First-principles data

r2SCAN predicts that TaWNi (Ima2) has a cell volume per atom of 14.7 A^3/atom.